Simulation summary

r2SCAN+rVV10 gives ordered CsW1.5Mo1.5Te1.5Se1.5 (space group P-6, hexagonal) (temperature: 300) a lattice thermal conductivity in its best direction at 300 K by the Boltzmann equation in r2SCAN of 4.51 W/(m K), a mean lattice thermal conductivity with one isotope of each element at 300 K by the Boltzmann equation in r2SCAN of 1.82 W/(m K), a share of the heat-carrying phonons' scattering that is by four-phonon collisions at 300 K by the Boltzmann equation in r2SCAN of 8.9 %, a free path beyond which half of the heat is carried at 300 K by the Boltzmann equation in r2SCAN of 15.6 nm, a lattice thermal conductivity along a at 300 K by the Boltzmann equation in r2SCAN of 0.41 W/(m K) and a lattice thermal conductivity along b at 300 K by the Boltzmann equation in r2SCAN of 0.41 W/(m K).
r²SCAN predicts that GeSi (space group R-3m) has a lattice thermal conductivity in its best direction at 300 K by the Boltzmann equation in r2SCAN of 91.45 W/(m K) and a rise in the lattice thermal conductivity in r2SCAN at 300 K with one isotope of each element of 17.5 %.
r²SCAN predicts that CoAl5Te3O18 (space group Cmm2, orthorhombic) (temperature: 300) has a lattice thermal conductivity in its best direction at 300 K by the Boltzmann equation in r2SCAN of 29.26 W/(m K), a mean lattice thermal conductivity with one isotope of each element at 300 K by the Boltzmann equation in r2SCAN of 29.43 W/(m K), a share of the heat-carrying phonons' scattering that is by four-phonon collisions at 300 K by the Boltzmann equation in r2SCAN of 1.6 %, a free path beyond which half of the heat is carried at 300 K by the Boltzmann equation in r2SCAN of 115.4 nm, a lattice thermal conductivity along a at 300 K by the Boltzmann equation in r2SCAN of 29.17 W/(m K) and a lattice thermal conductivity along b at 300 K by the Boltzmann equation in r2SCAN of 27.16 W/(m K).
r²SCAN gives Ag2ZnSnS4 (space group I-42m) a lattice thermal conductivity in its best direction at 300 K by the Boltzmann equation in r2SCAN of 1.58 W/(m K).
r²SCAN gives Al6WO12 (space group R-3, rhombohedral) (temperature: 300) a lattice thermal conductivity in its best direction at 300 K by the Boltzmann equation in r2SCAN of 15.02 W/(m K), a mean lattice thermal conductivity with one isotope of each element at 300 K by the Boltzmann equation in r2SCAN of 14.96 W/(m K), a share of the heat-carrying phonons' scattering that is by four-phonon collisions at 300 K by the Boltzmann equation in r2SCAN of 2.2 %, a free path beyond which half of the heat is carried at 300 K by the Boltzmann equation in r2SCAN of 66.6 nm, a lattice thermal conductivity along a at 300 K by the Boltzmann equation in r2SCAN of 14.83 W/(m K) and a lattice thermal conductivity along b at 300 K by the Boltzmann equation in r2SCAN of 14.83 W/(m K).
r²SCAN gives Na7BiMg2HgTeO12 (space group C2, monoclinic) a lattice thermal conductivity in its best direction at 300 K by the Boltzmann equation in r2SCAN of 2.73 W/(m K).
r2SCAN+rVV10 predicts that CaIn2Se4 (space group Cccm, orthorhombic) has a lattice thermal conductivity in its best direction at 300 K by the Boltzmann equation in r2SCAN of 1.95 W/(m K).
r2SCAN+rVV10 gives AlSb (space group Pbam, orthorhombic) (temperature: 300) a lattice thermal conductivity in its best direction at 300 K by the Boltzmann equation in r2SCAN of 24.80 W/(m K), a mean lattice thermal conductivity with one isotope of each element at 300 K by the Boltzmann equation in r2SCAN of 18.93 W/(m K), a share of the heat-carrying phonons' scattering that is by four-phonon collisions at 300 K by the Boltzmann equation in r2SCAN of 15.1 %, a free path beyond which half of the heat is carried at 300 K by the Boltzmann equation in r2SCAN of 127.8 nm, a lattice thermal conductivity along a at 300 K by the Boltzmann equation in r2SCAN of 15.47 W/(m K) and a lattice thermal conductivity along b at 300 K by the Boltzmann equation in r2SCAN of 15.30 W/(m K). Measurements on AlSb (F-43m) find a thermal conductivity of 60 W/(m K) (298 K, undoped).
r²SCAN predicts that PaBO4 (space group I41/amd, tetragonal) (temperature: 300) has a lattice thermal conductivity in its best direction at 300 K by the Boltzmann equation in r2SCAN of 15.03 W/(m K), a mean lattice thermal conductivity with one isotope of each element at 300 K by the Boltzmann equation in r2SCAN of 12.51 W/(m K), a share of the heat-carrying phonons' scattering that is by four-phonon collisions at 300 K by the Boltzmann equation in r2SCAN of 3.8 %, a free path beyond which half of the heat is carried at 300 K by the Boltzmann equation in r2SCAN of 42.8 nm, a lattice thermal conductivity along a at 300 K by the Boltzmann equation in r2SCAN of 11.19 W/(m K) and a lattice thermal conductivity along b at 300 K by the Boltzmann equation in r2SCAN of 11.19 W/(m K).
r2SCAN+rVV10 gives Cs2Ge2Te5 (space group C2/c, monoclinic) (temperature: 300) a lattice thermal conductivity in its best direction at 300 K by the Boltzmann equation in r2SCAN of 0.21 W/(m K), a mean lattice thermal conductivity with one isotope of each element at 300 K by the Boltzmann equation in r2SCAN of 0.16 W/(m K), a share of the heat-carrying phonons' scattering that is by four-phonon collisions at 300 K by the Boltzmann equation in r2SCAN of 21.3 %, a free path beyond which half of the heat is carried at 300 K by the Boltzmann equation in r2SCAN of 3.6 nm, a lattice thermal conductivity along a at 300 K by the Boltzmann equation in r2SCAN of 0.17 W/(m K) and a lattice thermal conductivity along b at 300 K by the Boltzmann equation in r2SCAN of 0.14 W/(m K).
r²SCAN gives BePt4S5 (space group P42/m, tetragonal) a lattice thermal conductivity in its best direction at 300 K by the Boltzmann equation in r2SCAN of 22.26 W/(m K).
r²SCAN gives B1 ZnO a lattice thermal conductivity in its best direction at 300 K by the Boltzmann equation in r2SCAN of 10.15 W/(m K).
r²SCAN predicts that Be2PdS3 (space group P42/mmc) (temperature: 300) has a lattice thermal conductivity in its best direction at 300 K by the Boltzmann equation in r2SCAN of 63.70 W/(m K), a mean lattice thermal conductivity with one isotope of each element at 300 K by the Boltzmann equation in r2SCAN of 52.41 W/(m K), a share of the heat-carrying phonons' scattering that is by four-phonon collisions at 300 K by the Boltzmann equation in r2SCAN of 5.0 %, a free path beyond which half of the heat is carried at 300 K by the Boltzmann equation in r2SCAN of 113.8 nm, a lattice thermal conductivity along a at 300 K by the Boltzmann equation in r2SCAN of 63.70 W/(m K) and a lattice thermal conductivity along b at 300 K by the Boltzmann equation in r2SCAN of 63.70 W/(m K).
r²SCAN predicts that GaIrTeO6 (space group P42nm, tetragonal) (temperature: 300) (remark: without scattering by electrons) has a lattice thermal conductivity in its best direction at 300 K by the Boltzmann equation in r2SCAN of 26.71 W/(m K), a mean lattice thermal conductivity with one isotope of each element at 300 K by the Boltzmann equation in r2SCAN of 22.83 W/(m K), a lattice thermal conductivity along a at 300 K by the Boltzmann equation in r2SCAN of 20.44 W/(m K), a lattice thermal conductivity along b at 300 K by the Boltzmann equation in r2SCAN of 20.44 W/(m K) and a lattice thermal conductivity along c at 300 K by the Boltzmann equation in r2SCAN of 26.71 W/(m K).
r2SCAN+D4 gives Al4O3(AsO4)2 (space group R32, rhombohedral) (temperature: 300) a lattice thermal conductivity in its best direction at 300 K by the Boltzmann equation in r2SCAN of 14.71 W/(m K), a mean lattice thermal conductivity with one isotope of each element at 300 K by the Boltzmann equation in r2SCAN of 12.00 W/(m K), a share of the heat-carrying phonons' scattering that is by four-phonon collisions at 300 K by the Boltzmann equation in r2SCAN of 8.5 %, a free path beyond which half of the heat is carried at 300 K by the Boltzmann equation in r2SCAN of 79.4 nm, a lattice thermal conductivity along a at 300 K by the Boltzmann equation in r2SCAN of 14.71 W/(m K) and a lattice thermal conductivity along b at 300 K by the Boltzmann equation in r2SCAN of 14.71 W/(m K).
r²SCAN predicts that In2SiO5 (space group Pnnm, orthorhombic) has a lattice thermal conductivity in its best direction at 300 K by the Boltzmann equation in r2SCAN of 7.40 W/(m K).
r²SCAN gives DyCu2BS4 (space group P3121, trigonal) (temperature: 300) a lattice thermal conductivity in its best direction at 300 K by the Boltzmann equation in r2SCAN of 0.74 W/(m K), a mean lattice thermal conductivity with one isotope of each element at 300 K by the Boltzmann equation in r2SCAN of 0.73 W/(m K), a share of the heat-carrying phonons' scattering that is by four-phonon collisions at 300 K by the Boltzmann equation in r2SCAN of 18.8 %, a free path beyond which half of the heat is carried at 300 K by the Boltzmann equation in r2SCAN of 14.4 nm, a lattice thermal conductivity along a at 300 K by the Boltzmann equation in r2SCAN of 0.71 W/(m K) and a lattice thermal conductivity along b at 300 K by the Boltzmann equation in r2SCAN of 0.71 W/(m K).
r²SCAN gives SrMg5P4 (space group P-3m1, trigonal) a lattice thermal conductivity in its best direction at 300 K by the Boltzmann equation in r2SCAN of 2.44 W/(m K).
r²SCAN gives La3AgIn2S8 (space group I-42d) (temperature: 300) a lattice thermal conductivity in its best direction at 300 K by the Boltzmann equation in r2SCAN of 0.60 W/(m K), a mean lattice thermal conductivity with one isotope of each element at 300 K by the Boltzmann equation in r2SCAN of 0.58 W/(m K), a share of the heat-carrying phonons' scattering that is by four-phonon collisions at 300 K by the Boltzmann equation in r2SCAN of 16.3 %, a free path beyond which half of the heat is carried at 300 K by the Boltzmann equation in r2SCAN of 12.2 nm, a lattice thermal conductivity along a at 300 K by the Boltzmann equation in r2SCAN of 0.56 W/(m K) and a lattice thermal conductivity along b at 300 K by the Boltzmann equation in r2SCAN of 0.56 W/(m K).
r²SCAN predicts that CsYZnTe3 (space group Cmcm) (temperature: 300) has a lattice thermal conductivity in its best direction at 300 K by the Boltzmann equation in r2SCAN of 1.60 W/(m K), a mean lattice thermal conductivity with one isotope of each element at 300 K by the Boltzmann equation in r2SCAN of 0.99 W/(m K), a share of the heat-carrying phonons' scattering that is by four-phonon collisions at 300 K by the Boltzmann equation in r2SCAN of 14.6 %, a free path beyond which half of the heat is carried at 300 K by the Boltzmann equation in r2SCAN of 9.5 nm, a lattice thermal conductivity along a at 300 K by the Boltzmann equation in r2SCAN of 1.60 W/(m K) and a lattice thermal conductivity along b at 300 K by the Boltzmann equation in r2SCAN of 0.40 W/(m K).
r²SCAN predicts that ScNb3O6 (space group P6322) (temperature: 300) has a lattice thermal conductivity in its best direction at 300 K by the Boltzmann equation in r2SCAN of 33.40 W/(m K), a mean lattice thermal conductivity with one isotope of each element at 300 K by the Boltzmann equation in r2SCAN of 26.18 W/(m K), a share of the heat-carrying phonons' scattering that is by four-phonon collisions at 300 K by the Boltzmann equation in r2SCAN of 2.0 %, a free path beyond which half of the heat is carried at 300 K by the Boltzmann equation in r2SCAN of 67.7 nm, a lattice thermal conductivity along a at 300 K by the Boltzmann equation in r2SCAN of 33.40 W/(m K) and a lattice thermal conductivity along b at 300 K by the Boltzmann equation in r2SCAN of 33.40 W/(m K).
r²SCAN predicts that 3R-YCuO2 (temperature: 300) has a lattice thermal conductivity in its best direction at 300 K by the Boltzmann equation in r2SCAN of 23.56 W/(m K), a mean lattice thermal conductivity with one isotope of each element at 300 K by the Boltzmann equation in r2SCAN of 20.50 W/(m K), a share of the heat-carrying phonons' scattering that is by four-phonon collisions at 300 K by the Boltzmann equation in r2SCAN of 16.2 %, a free path beyond which half of the heat is carried at 300 K by the Boltzmann equation in r2SCAN of 130.1 nm, a lattice thermal conductivity along a at 300 K by the Boltzmann equation in r2SCAN of 18.50 W/(m K) and a lattice thermal conductivity along b at 300 K by the Boltzmann equation in r2SCAN of 18.50 W/(m K).
r2SCAN+rVV10 predicts that CdGa2SnP4 (space group P-42m, tetragonal) (temperature: 300) has a lattice thermal conductivity in its best direction at 300 K by the Boltzmann equation in r2SCAN of 31.60 W/(m K), a mean lattice thermal conductivity with one isotope of each element at 300 K by the Boltzmann equation in r2SCAN of 35.17 W/(m K), a share of the heat-carrying phonons' scattering that is by four-phonon collisions at 300 K by the Boltzmann equation in r2SCAN of 19.3 %, a free path beyond which half of the heat is carried at 300 K by the Boltzmann equation in r2SCAN of 293.0 nm, a lattice thermal conductivity along a at 300 K by the Boltzmann equation in r2SCAN of 31.60 W/(m K) and a lattice thermal conductivity along b at 300 K by the Boltzmann equation in r2SCAN of 31.60 W/(m K).
r2SCAN+rVV10 predicts that Zn2AuInTe4 (space group I-4, tetragonal) (temperature: 300) has a lattice thermal conductivity in its best direction at 300 K by the Boltzmann equation in r2SCAN of 1.12 W/(m K), a mean lattice thermal conductivity with one isotope of each element at 300 K by the Boltzmann equation in r2SCAN of 1.05 W/(m K), a share of the heat-carrying phonons' scattering that is by four-phonon collisions at 300 K by the Boltzmann equation in r2SCAN of 32.2 %, a free path beyond which half of the heat is carried at 300 K by the Boltzmann equation in r2SCAN of 14.3 nm, a lattice thermal conductivity along a at 300 K by the Boltzmann equation in r2SCAN of 1.12 W/(m K) and a lattice thermal conductivity along b at 300 K by the Boltzmann equation in r2SCAN of 1.12 W/(m K).